r²SCAN predicts that a silicon-site vacancy in cubic Mo3Si [Pm-3n] (remark: this method missed its lab check on diffusion in compounds) has an E_f,eff (300 °C, stoichiometric composition) of 3.02 eV.

r²SCAN predicts that the Si adatom on NbSi2(10-10) (C40 phase, Si-terminated) (lowest-energy surface reconstruction found within the (1×1) cell) (remark: not checked against measurements) has an effective formation energy at 300 °C relative to the stoichiometric bulk crystal of 0.19 eV.